Task: estimate the DD-r²SCAN result for an interstitial F atom paired with an interstitial H atom in wurtzite GaN (net spin 0 μB at charge +2 and 1 μB at charge +1) (remark: the same atoms are lower as another defect; it has rearranged away from the named sites; one vibration describes it poorly; such barriers missed their lab check, and real ones can be far lower).
Answer: classical capture barrier from the configuration-coordinate curves (hole capture at charge +1) 0.62 eV